{"compound": "monoclinic ordered BeZnTe₀.₅S₁.₅", "space_group": "Cm", "method": "PBEsol", "remark": "doubtful", "electron band mass [m_e]": 0.40}
{"compound": "orthorhombic La₃Rh₂CdGa₂", "space_group": "Amm2", "method": "PET-OMAD-S (machine-learned potential)", "lowest zone-center optical phonon frequency (negative if imaginary) [cm-1]": 25.12}
{"compound": "CrB-type VB", "space_group": "Cmcm", "method": "PBEsol+DMFT", "maximum long-time d-shell magnetic moment in the paramagnetic phase [μ_B]": 0.070, "largest instantaneous d-shell moment m_inst [μ_B]": 1.762, "effective mass enhancement": 1.174}
{"compound": "In7GaAs4Sb4", "space_group": "Pm", "method": "PET-OMat-S (machine-learned potential)", "cell volume per atom [A^3/atom]": 32.2}
{"compound": "orthorhombic Si₂CN₄", "space_group": "Aea2", "system": "-1% uniaxial strain parallel to [010]", "method": "HSE06", "distance from N to its farthest first-shell neighbor [angstrom]": 1.727, "mean transverse normal strain [%]": 0.471}
{"compound": "rhombohedral ordered In₀.₂₅Ga₀.₇₅Se", "space_group": "R3m", "system": "fixed InGa₃S₄ cell", "method": "vdW-DF", "calculated E_gap [eV]": 1.32}
{"compound": "monoclinic NbPtS₂Se₂", "space_group": "Pm", "system": "4 GPa", "method": "GFN1-xTB (tight binding)", "remark": "doubtful: it relaxed to a cell whose proportions differ from the given one's by over 8%", "DOS within ~0.2 eV of EF [states/eV per atom]": 0.625}
{"compound": "tetragonal Rb₂CdGeTe₄", "space_group": "I-42m", "method": "HSE06", "calculated E_gap [eV]": 1.52}
{"compound": "orthorhombic Ti₃MoCo₂Si₃", "space_group": "Amm2", "system": "ε_biax = +1% in the (001) plane", "method": "MACE-MPA-0 (machine-learned potential)", "strain energy Es [meV per atom]": 2.602, "average of the two in-plane principal stresses (tension taken as positive) [GPa]": 3.010}
{"compound": "orthorhombic Ti₂Pt₃", "space_group": "Immm", "method": "PBEsol", "cell volume per atom [A^3/atom]": 15.0}
{"compound": "rhombohedral ordered In₀.₇₅Ga₀.₂₅Se", "space_group": "R3m", "system": "ε_biax = +1% in the (0001) plane", "method": "HSE06+D3", "lattice parameter along the a axis [angstrom]": 3.993, "lattice parameter c [angstrom]": 50.63, "theoretical density [g/cm^3]": 5.202, "mean NN distance [angstrom]": 2.606, "shortest In–neighbor distance in the first coordination shell [angstrom]": 2.627, "distance from In to its farthest first-shell neighbor [angstrom]": 2.787}
{"compound": "hexagonal RuN₃O₃I", "space_group": "P6₃mc", "system": "fixed RuN₃O₃Br cell", "method": "DD-RSH-CAM+SOC", "calculated min. direct gap [eV]": 2.985}
{"compound": "triclinic Ga₅NPAs₃", "space_group": "P1", "system": "Cm-type order, 37% pairs of dissimilar atoms", "method": "r2SCAN", "ΔE relative to the Cm ordered structure (42% unlike pairs) [meV per atom]": 4.214}
{"compound": "Zn2In2S2Se3", "space_group": "P-3m1", "method": "r2SCAN+D3(BJ)", "hole eff. mass (directional harmonic avg.) [m_e]": 0.982, "Hill-averaged shear modulus GH [GPa]": 18.36, "Young's modulus E in the Hill approximation [GPa]": 47.95, "C11 [GPa]": 90.56, "C12 [GPa]": 40.03}
{"compound": "Sc3Zn", "space_group": "Pm-3m", "method": "PBEsol", "cell volume per atom [A^3/atom]": 20.4}
{"compound": "tetragonal tungstia (WO₃)", "space_group": "P-42₁m", "system": "ε_biax = +1.5% in the (110) plane", "method": "LAK", "remark": "doubtful", "electron band mass [m_e]": 0.39, "lab value": "unstrained WO3 (P21/c): electron mass = 0.9 m_e (298 K, approximate value)"}
{"compound": "Fe3As", "space_group": "Pm-3n", "method": "optB88-vdW", "enthalpy of formation [eV atom⁻¹]": 0.00}
{"compound": "Hf3TeS5", "space_group": "P31m", "method": "PET-OMAD-S+D3(BJ) (machine-learned potential)", "Hill-averaged shear modulus GH [GPa]": 31.75, "Young's modulus E in the Hill approximation [GPa]": 76.45, "C11 [GPa]": 125.9, "C12 [GPa]": 21.88, "C13 [GPa]": 14.50, "C33 [GPa]": 59.64}
{"compound": "MoGa2", "space_group": "P6222", "method": "PBEsol", "DOS within ~0.4 eV of EF [states/eV per atom]": 0.451}
{"compound": "Nb4Mo3Ni2", "space_group": "P-3m1", "system": "on the lattice of Nb4Mo3Ru2", "method": "LDA", "DOS within ~0.2 eV of EF [states/eV per atom]": 1.222}
{"compound": "monoclinic Nb₂V₂Pt", "space_group": "Pm", "system": "Pm-type order, 52% pairs of dissimilar atoms", "method": "r2SCAN", "cell volume per atom [A^3/atom]": 15.5}
{"compound": "tetragonal Hf₄MoIr₃", "space_group": "I4/mmm", "method": "PBEsol", "cell volume per atom [A^3/atom]": 17.1}
{"compound": "tetragonal EuCuTeF", "space_group": "P4/nmm", "method": "PBEsol", "electron band mass [m_e]": 0.35}
{"compound": "Y2H2FBr3", "space_group": "P3m1", "method": "PET-MAD-S 1.6+D3(BJ) (machine-learned potential)", "cell volume per atom [A^3/atom]": 19.1}